Calculated properties

Calculations on Pt(CH3)3Cp adsorbed on Si-terminated PtSi(011) (axes b < a < c) precovered with 15.8 Si per nm² (1.58 nm² cell) with rev-vdW-DF2 (remark: the search may have missed a lower arrangement of the layer) yield a longest Pt–C bond in the adsorbed species of 2.35 Å and a longest C–C bond in the adsorbed species of 1.44 Å.